{"formula": "triclinic ZnGa₂₃Nb₅PO₄₈", "sg": "P1", "xc": "r2SCAN meta-GGA", "remark": "the magnetic order is undecided", "total magnetic moment per atom [μB/atom]": 0.0}
{"formula": "hexagonal Co₃GeSi₂", "sg": "P6/mmm", "case": "interstitial hydrogen atom", "xc": "r2SCAN meta-GGA", "change in total magnetization of the cell upon insertion of one H atom [μ_B]": 0.00}
{"formula": "monoclinic ZnNiP₂S₆", "sg": "C2", "xc": "r²SCAN+rVV10", "E_f [eV atom⁻¹]": -0.5}
{"formula": "Ca2TaRu2", "sg": "I4/mmm", "xc": "r2SCAN meta-GGA", "calculated density [g cm⁻³]": 7.23, "energy above the convex hull of competing phases [meV/atom]": 47, "atomisation energy per atom [eV atom⁻¹]": 5.11, "DOS at E_F [per eV per atom]": 0.52}
{"formula": "tetragonal BaTi₁₀Ga₂₆O₅", "sg": "I4/mmm", "xc": "r2SCAN meta-GGA", "shear modulus μ [GPa]": 83, "Young's modulus [GPa]": 203}
{"formula": "monoclinic Ga(NH₂)F₂", "sg": "Cc", "xc": "r2SCAN meta-GGA", "splitting between the lowest and next conduction bands at the conduction band minimum [eV]": 4.40, "smallest separation ΔE_min to the next band for near-edge hole states [eV]": 0.61, "hole effective mass in the lightest direction [m_e]": 1.15, "hole effective mass in the heaviest direction [m_e]": 20.31, "energy separation between the VBM and the opposite-spin valence band edge [eV]": 0.00, "separation ΔE between the top valence band and the next lower band at the hole band edge [eV]": 0.73}
{"formula": "orthorhombic KBaCdPTe", "sg": "Cmc2₁", "xc": "r²SCAN+rVV10", "bulk modulus B_0 [GPa]": 25}
{"formula": "Zr₂BS MAX phase (10-11)", "xc": "r2SCAN meta-GGA", "surface energy [J m-2]": 1.9}
{"formula": "rhombohedral BeCO₃", "sg": "R-3c", "xc": "r2SCAN meta-GGA", "calculated density [g cm⁻³]": 3.21, "energy above the convex hull of competing phases [meV/atom]": 272, "atomisation energy per atom [eV atom⁻¹]": 5.78}
{"formula": "tetragonal Mn₁₆Ni₃ZnBi₈", "sg": "P422", "xc": "r2SCAN meta-GGA", "bulk modulus B_0 [GPa]": 62}
{"formula": "hexagonal Th₇Co₄Ge₃Si₆", "sg": "P-6", "xc": "r2SCAN meta-GGA", "average volume per atom [Å³ per atom]": 21}
{"formula": "Tl2ThTe3", "sg": "Pnma", "case": "(201) surface", "xc": "r²SCAN+rVV10", "surface energy [J m-2]": 0.3}
{"formula": "Si2O(BO3)2", "sg": "P321", "case": "(10-13) surface", "xc": "r2SCAN meta-GGA", "remark": "perhaps lowered by a distortion", "surface energy [J m-2]": 1.2}
{"formula": "tetragonal Y₂Ta₃Ge₄", "sg": "P4₁2₁2", "xc": "r2SCAN meta-GGA", "calculated density [g cm⁻³]": 10.03, "energy above the convex hull of competing phases [meV/atom]": -48, "atomisation energy per atom [eV atom⁻¹]": 6.00, "DOS at E_F [per eV per atom]": 0.31}
{"formula": "rhombohedral V₁₂Ni₈GeSi₃", "sg": "R-3m", "xc": "r2SCAN meta-GGA", "E_f [eV atom⁻¹]": -0.3}
{"formula": "triclinic Mn₃₅Sb₂O₄₀", "sg": "P-1", "xc": "r²SCAN+U", "calculated density [g cm⁻³]": 5.30, "energy above the convex hull of competing phases [meV/atom]": 21}